Q: What does r2SCAN+rVV10 with HSE06 band edges give for a cubic SrF₂ (111)/cubic BaTe (100) stack?
A: The valence band offset of SrF₂ with respect to BaTe is -5.17 eV and the conduction band offset of SrF₂ with respect to BaTe is 1.85 eV.

Q: What does r2SCAN+rVV10 with HSE06 band edges give for Fm-3m MgO(100) on P-4m2 AlInP2(100) [zincblende (110)]?
A: The valence band offset of MgO with respect to AlInP₂ is -2.84 eV and the conduction band offset of MgO with respect to AlInP₂ is 1.67 eV.

Q: What does r2SCAN+rVV10 with HSE06 band edges give for F-43m ZnSe(111)A on P-3m1 AgScSe2(0001)?
A: The valence band offset of ZnSe with respect to AgScSe₂ is -0.284 eV and the conduction band offset of ZnSe with respect to AgScSe₂ is 0.707 eV.

Q: What does r2SCAN+rVV10 with HSE06 band edges give for P-3m1 BaMg2Bi2(10-11) on P-3m1 SrMg2Bi2(10-11)?
A: The valence band offset of BaMg₂Bi₂ with respect to SrMg₂Bi₂ is 0.0203 eV and the conduction band offset of BaMg₂Bi₂ with respect to SrMg₂Bi₂ is 0.0260 eV.

Task: estimate the r2SCAN+rVV10 with HSE06 band edges result for a rhombohedral Al₂O₃ (0001)/β-TeO₃ (0001) stack, lattice match 2.
Answer: valence band offset of Al₂O₃ with respect to TeO₃ 0.0801 eV and conduction band offset of Al₂O₃ with respect to TeO₃ 5.13 eV

Task: estimate the r2SCAN+rVV10 with HSE06 band edges result for Fm-3m SrF2(110) on Pm-3m BaZrO3(110).
Answer: valence band offset of SrF₂ with respect to BaZrO₃ -4.79 eV and conduction band offset of SrF₂ with respect to BaZrO₃ -0.401 eV

Task: estimate the r2SCAN+rVV10 with HSE06 band edges result for I41/amd TiO2(101) on Pmc21 ScAlN2(100) [wurtzite (11-20)].
Answer: valence band offset of TiO₂ with respect to ScAlN₂ -2.68 eV and conduction band offset of TiO₂ with respect to ScAlN₂ -3.30 eV

Q: What does r2SCAN+rVV10 with HSE06 band edges give for an orthorhombic SrH₂ (011)/rhombohedral Cs₂O (101̄4) stack?
A: The valence band offset of SrH₂ with respect to Cs₂O is -0.953 eV and the conduction band offset of SrH₂ with respect to Cs₂O is 0.990 eV.

Task: estimate the r2SCAN+rVV10 with HSE06 band edges result for a cubic NaF (100)/cubic BeS (100) stack.
Answer: valence band offset of NaF with respect to BeS -4.86 eV and conduction band offset of NaF with respect to BeS -0.0980 eV

Task: estimate the r2SCAN+rVV10 with HSE06 band edges result for a cubic RbF (100)/tetragonal SrO₂ (001) stack.
Answer: valence band offset of RbF with respect to SrO₂ -2.19 eV and conduction band offset of RbF with respect to SrO₂ 0.846 eV

Q: What does r2SCAN+rVV10 with HSE06 band edges give for R-3 ScCl3(0001) on P-3m1 MgBr2(0001)?
A: The valence band offset of ScCl₃ with respect to MgBr₂ is -1.16 eV and the conduction band offset of ScCl₃ with respect to MgBr₂ is -1.47 eV.

Task: estimate the r2SCAN+rVV10 with HSE06 band edges result for a hexagonal GaS (0001)/trigonal MgO₂H₂ (0001) stack.
Answer: valence band offset of GaS with respect to MgO₂H₂ -0.451 eV and conduction band offset of GaS with respect to MgO₂H₂ -4.72 eV

Task: estimate the r2SCAN+rVV10 with HSE06 band edges result for an orthorhombic GdAlO₃ (100)/tetragonal LaOF (100) stack (remark: 4f levels left out).
Answer: valence band offset of GdAlO₃ with respect to LaOF -0.906 eV and conduction band offset of GdAlO₃ with respect to LaOF -0.463 eV

Q: What does r2SCAN+rVV10 with HSE06 band edges give for a NaCl-type NaI (100)/zinc-blende AgI (110) stack, lattice match 2?
A: The valence band offset of NaI with respect to AgI is -1.01 eV and the conduction band offset of NaI with respect to AgI is 1.18 eV.

Task: estimate the r2SCAN+rVV10 with HSE06 band edges result for a cubic Li₂Te (111)/cubic Mg₂Ge (111) stack.
Answer: valence band offset of Li₂Te with respect to Mg₂Ge -1.84 eV and conduction band offset of Li₂Te with respect to Mg₂Ge 0.660 eV

Q: What does r2SCAN+rVV10 with HSE06 band edges give for a zircon-type HfSiO₄ (101)/rhombohedral MgB₉N (011̄5) stack?
A: The valence band offset of HfSiO₄ with respect to MgB₉N is -2.38 eV and the conduction band offset of HfSiO₄ with respect to MgB₉N is 2.56 eV.

Task: estimate the r2SCAN+rVV10 with HSE06 band edges result for a rhombohedral RbYS₂ (0001)/cubic BaTe (100) stack.
Answer: valence band offset of RbYS₂ with respect to BaTe 1.57 eV and conduction band offset of RbYS₂ with respect to BaTe 2.75 eV

Q: What does r2SCAN+rVV10 with HSE06 band edges give for a cubic SrSe (100)/tetragonal Sr₃SiO₅ (101) stack?
A: The valence band offset of SrSe with respect to Sr₃SiO₅ is 1.19 eV and the conduction band offset of SrSe with respect to Sr₃SiO₅ is -1.48 eV.

Task: estimate the r2SCAN+rVV10 with HSE06 band edges result for a cubic BaF₂ (111)/orthorhombic CsO (010) stack.
Answer: valence band offset of BaF₂ with respect to CsO -4.99 eV and conduction band offset of BaF₂ with respect to CsO 0.615 eV

Task: estimate the r2SCAN+rVV10 with HSE06 band edges result for a cubic LaAlO₃ (100)/tetragonal SnO (001) stack.
Answer: valence band offset of LaAlO₃ with respect to SnO -3.23 eV and conduction band offset of LaAlO₃ with respect to SnO 1.40 eV

Task: estimate the r2SCAN+rVV10 with HSE06 band edges result for a hexagonal BeO (101̄0)/grossite CaAl₄O₇ (100) stack.
Answer: valence band offset of BeO with respect to CaAl₄O₇ 0.0712 eV and conduction band offset of BeO with respect to CaAl₄O₇ 3.79 eV

Q: What does r2SCAN+rVV10 with HSE06 band edges give for a cubic MgAl₂O₄ (110)/cubic BaZrO₃ (110) stack, lattice match 2?
A: The valence band offset of MgAl₂O₄ with respect to BaZrO₃ is -0.739 eV and the conduction band offset of MgAl₂O₄ with respect to BaZrO₃ is 1.85 eV.

Q: What does r2SCAN+rVV10 with HSE06 band edges give for a tetragonal AgInSe₂ (110)/cubic CdSe (110) stack?
A: The valence band offset of AgInSe₂ with respect to CdSe is 0.352 eV and the conduction band offset of AgInSe₂ with respect to CdSe is -0.155 eV.

Task: estimate the r2SCAN+rVV10 with HSE06 band edges result for a NaCl-type NaI (110)/tetragonal InGaSb₂ (100) [zincblende (110)] stack, lattice match 2.
Answer: valence band offset of NaI with respect to InGaSb₂ -2.34 eV and conduction band offset of NaI with respect to InGaSb₂ 2.01 eV